{"formula": "Ac2SnTe4Se3", "sg": "No. 11", "case": "wavelength: 633, thickness: 10", "xc": "r2SCAN+rVV10", "CIELAB yellow-blue coordinate b*": 1, "chroma": 5, "solar absorption efficiency of a flat surface [%]": 46, "visible light transmission (VLT) at 10 nm film thickness [%]": 60, "width of the photon-energy interval showing hyperbolic behaviour [eV]": 1.70, "polarization-dependent reflectance difference (633 nm) [points]": 32}
{"formula": "AgO", "sg": "No. 131", "case": "wavelength: 633, thickness: 10", "xc": "r²SCAN", "CIELAB yellow-blue coordinate b*": -19, "chroma": 21, "solar absorption efficiency of a flat surface [%]": 53, "visible light transmission (VLT) at 10 nm film thickness [%]": 69, "width of the photon-energy interval showing hyperbolic behaviour [eV]": 0.01, "polarization-dependent reflectance difference (633 nm) [points]": 15}
{"formula": "KPt2Si2", "sg": "No. 129", "case": "wavelength: 633, thickness: 10", "xc": "r²SCAN", "CIELAB yellow-blue coordinate b*": 11, "chroma": 12, "solar absorption efficiency of a flat surface [%]": 33, "visible light transmission (VLT) at 10 nm film thickness [%]": 31, "width of the photon-energy interval showing hyperbolic behaviour [eV]": 0.00, "polarization-dependent reflectance difference (633 nm) [points]": 1}
{"formula": "Zr2Ir", "sg": "I4/mcm", "case": "wavelength: 633, thickness: 10", "xc": "r²SCAN", "CIELAB yellow-blue coordinate b*": 5, "chroma": 5, "solar absorption efficiency of a flat surface [%]": 39, "visible light transmission (VLT) at 10 nm film thickness [%]": 21, "width of the photon-energy interval showing hyperbolic behaviour [eV]": 0.00, "polarization-dependent reflectance difference (633 nm) [points]": 2}
{"formula": "BaMgZnSn2", "sg": "No. 129", "case": "wavelength: 633, thickness: 10", "xc": "r2SCAN+rVV10", "CIELAB yellow-blue coordinate b*": -4, "chroma": 5, "solar absorption efficiency of a flat surface [%]": 47, "visible light transmission (VLT) at 10 nm film thickness [%]": 21, "width of the photon-energy interval showing hyperbolic behaviour [eV]": 0.69, "polarization-dependent reflectance difference (633 nm) [points]": 13}
{"formula": "KNb3S6", "sg": "No. 11", "case": "wavelength: 555, thickness: 200", "xc": "GGA-PBEsol", "CIELAB yellow-blue coordinate b*": -12, "chroma": 12, "solar absorption efficiency of a flat surface [%]": 72, "visible light transmission (VLT) at 200 nm film thickness [%]": 10, "width of the photon-energy interval showing hyperbolic behaviour [eV]": 0.33, "polarization-dependent reflectance difference (555 nm) [points]": 7}
{"formula": "Heusler LiPd2Ga", "sg": "Fm-3m", "case": "wavelength: 633, thickness: 10", "xc": "GGA-PBEsol", "CIELAB yellow-blue coordinate b*": 6, "chroma": 8, "solar absorption efficiency of a flat surface [%]": 31, "visible light transmission (VLT) at 10 nm film thickness [%]": 40, "width of the photon-energy interval showing hyperbolic behaviour [eV]": 0.00, "polarization-dependent reflectance difference (633 nm) [points]": 0}
{"formula": "NaCaAl4", "sg": "No. 216", "case": "wavelength: 633, thickness: 10", "xc": "GGA-PBEsol", "CIELAB yellow-blue coordinate b*": -6, "chroma": 8, "solar absorption efficiency of a flat surface [%]": 28, "visible light transmission (VLT) at 10 nm film thickness [%]": 26, "width of the photon-energy interval showing hyperbolic behaviour [eV]": 0.00, "polarization-dependent reflectance difference (633 nm) [points]": 0}
{"formula": "Ra3BaPt2", "sg": "No. 160", "case": "wavelength: 633, thickness: 10", "xc": "r²SCAN", "CIELAB yellow-blue coordinate b*": 11, "chroma": 11, "solar absorption efficiency of a flat surface [%]": 56, "visible light transmission (VLT) at 10 nm film thickness [%]": 56, "width of the photon-energy interval showing hyperbolic behaviour [eV]": 0.00, "polarization-dependent reflectance difference (633 nm) [points]": 1}
{"formula": "MgPd4PtSe", "sg": "No. 123", "case": "wavelength: 633, thickness: 10", "xc": "GGA-PBEsol", "CIELAB yellow-blue coordinate b*": 6, "chroma": 6, "solar absorption efficiency of a flat surface [%]": 36, "visible light transmission (VLT) at 10 nm film thickness [%]": 24, "width of the photon-energy interval showing hyperbolic behaviour [eV]": 0.00, "polarization-dependent reflectance difference (633 nm) [points]": 3}
{"formula": "NaBaSb6", "sg": "No. 225", "case": "wavelength: 633, thickness: 10", "xc": "GGA-PBEsol", "CIELAB yellow-blue coordinate b*": 2, "chroma": 2, "solar absorption efficiency of a flat surface [%]": 20, "visible light transmission (VLT) at 10 nm film thickness [%]": 21, "width of the photon-energy interval showing hyperbolic behaviour [eV]": 0.00, "polarization-dependent reflectance difference (633 nm) [points]": 0}
{"formula": "Li2MgCd2Ga", "sg": "Pmma", "case": "wavelength: 250, thickness: 10", "xc": "GGA-PBEsol", "CIELAB yellow-blue coordinate b*": 1, "chroma": 1, "solar absorption efficiency of a flat surface [%]": 20, "visible light transmission (VLT) at 10 nm film thickness [%]": 22, "width of the photon-energy interval showing hyperbolic behaviour [eV]": 0.00, "polarization-dependent reflectance difference (250 nm) [points]": 3}
{"formula": "Ac2BiPo", "sg": "No. 123", "case": "wavelength: 633, thickness: 10", "xc": "r²SCAN", "CIELAB yellow-blue coordinate b*": -3, "chroma": 3, "solar absorption efficiency of a flat surface [%]": 64, "T_vis (10 nm film) [%]": 52, "width of the photon-energy interval showing hyperbolic behaviour [eV]": 0.00}